First-principles data

Crystal & Case & Method & Remark & Segregation energy from the ninth atomic layer to the third atomic layer (between the dimer rows) (negative if favourable) [eV] & Segregation energy from the ninth atomic layer to the fourth atomic layer (between the dimer rows) (negative if favourable) [eV] & Segregation energy from the ninth atomic layer to the fourth atomic layer (under a dimer row) (negative if favourable) [eV] & Segregation energy from the ninth atomic layer to the sixth atomic layer (negative if favourable) [eV] \\
\hline
clean Si(001)-2×1, with its top two layers of Ge & neutral Sb atom on Si's site, 2.36 nm² cell & r²SCAN+rVV10 & this method missed its lab check; may include the trapping of the dopant's carrier & -0.45 & -0.36 & -0.20 & -0.16 \\